We ran HSEsol on a neutral V_P center (site 1 of 3) in rhombohedral Al₄P₃As (R3m, #160) (32-atom host supercell) and found that its calculated largest energy gap near the Fermi level is 0.557 eV and its calculated ε(lowest unoccupied) − ε(highest occupied) is 0.000 eV. When a neutral Al_Ga center (site 2 of 2) in monoclinic Ga₂AlBN₄ (Pm, #6) (32-atom host supercell) is calculated with LDA, the calculated largest energy gap near the Fermi level is 2.650 eV and the calculated ε(lowest unoccupied) − ε(highest occupied) is 2.650 eV. We ran WC on InAlN2 (P3m1) and found that its calculated largest energy gap near the Fermi level is 0.578 eV and its calculated ε(lowest unoccupied) − ε(highest occupied) is 0.578 eV. In the lab, Al0.5In0.5N (alloy, wurtzite, P63mc) shows an optical gap of 2.56 eV (film, sputtered on sapphire, degenerate n-type 10^20-10^21 cm-3, Burstein-Moss shifted). When a neutral V_O center (site 2 of 4) in monoclinic LuScSi₂O₇ (C2, #5) (33-atom host supercell) is calculated with HSE, the calculated largest energy gap near the Fermi level is 4.319 eV and the calculated ε(lowest unoccupied) − ε(highest occupied) is 4.319 eV.